Simulation summary

attack of two HF on the Si–N bond of Si(OSiH₃)(NH₂)₂–NHSiH₃ (SiON cluster model) in water, 3 further explicit waters, etchant at 1 mol/L, its parts already together, associative path
functional: PBE0-D3(BJ)/SMD//B3LYP-D4
remark: this method missed its lab check
Gibbs free energy of the product complex relative to the separated reactants at 25 °C: -124.7 kJ mol⁻¹